First-principles data

r2SCAN, with a whole hole predicts that CaCr(PO₄)₂ (C2/m) has an absorption cross-section at the first O K-edge peak with a full core hole of 1.321 Mb, an energy of the first absorption maximum at the oxygen K edge in the full-core-hole (FCH) approximation of 537.78 eV, a first inflection point of the O K-edge with a full core hole of 531.5 eV and a position of the most intense feature in the oxygen K-edge spectrum calculated with a full 1s hole of 537.8 eV.